We ran r2SCAN meta-GGA on the titanium vanadium sulfide TiVS3 (P2_1/m) and found that its formation energy is -1.39 eV atom⁻¹.